CaTlO6Cl in P312 was studied in HSE06, where its computed bandgap energy equals 2.53 eV.

Within r2SCANh, Sc4GeO8 in C2/m is found to have a computed bandgap energy of 4.92 eV.

V3Ga in Pm-3n (on the lattice of Nb3Ga) was studied in HSE06, where its computed bandgap energy equals 0.00 eV. In experiments on unstrained V3Ga (phase not stated), the band gap is 0 eV (a metal, no gap).

CsCd4As3 in P4/mmm was studied in MS0, where its computed bandgap energy equals 0.44 eV.